Simulation summary

At the HSE06 on r2SCAN geometries level, Ni on Ga's site at the As core of the Frank partial of vacancy type in GaAs in F-43m (Burgers vector 1/3⟨111⟩, line along ⟨110⟩, fault plane (111), lowest core structure found, one defect per 16.0 Å of line) (remark: the same calculation in r2SCAN missed its lab check in Si; includes the potential of a charged line, which depends on the cell) shows a binding energy to the dislocation (positive if they attract, Fermi level 0.26 eV above the valence band) of 0.96 eV and a binding energy to the dislocation (positive if they attract, Fermi level 1.22 eV above the valence band) of 0.76 eV. At the DFT-r2SCAN level, interstitial Al at the core of the basal 30° Shockley partial dislocation with C core atoms in hexagonal SiC (carborundum) in P6_3mc (4H polytype, Burgers vector 1/3⟨1-100⟩, line along ⟨11-20⟩, glide plane (0001), core structure: glide set, with its core atoms paired along the line, one defect per 12.3 Å of line) (remark: this method missed its lab check in Si) shows a binding energy to the dislocation (positive if they attract, Fermi level 0.44 eV above the valence band) of 3.01 eV and a binding energy to the dislocation (positive if they attract, Fermi level 1.85 eV above the valence band) of 6.31 eV. According to DFT-r2SCAN, Bi_P at the In core of the 30° Shockley partial dislocation in cubic InP (indium monophosphide) in F-43m (Burgers vector 1/6⟨112⟩, line along ⟨110⟩, glide plane (111), core structure: glide set, with its core atoms paired along the line, one defect per 16.7 Å of line) (remark: this method missed its lab check in Si) has a binding energy to the dislocation (positive if they attract, Fermi level 0.56 eV above the valence band) of 0.44 eV and a binding energy to the dislocation (positive if they attract, Fermi level 1.01 eV above the valence band) of 0.43 eV. According to DFT-PBEsol, Al-site Sb impurity at the 60° dislocation (b = 1/2⟨110⟩) in cubic Al (aluminium) in Fm-3m (1/2⟨110⟩(111) slip system, dislocation line along ⟨110⟩, one defect every 8.5 Å along the dislocation) (remark: the same calculation in r2SCAN missed its lab check) has a binding energy to the dislocation (positive if they attract) of 0.47 eV.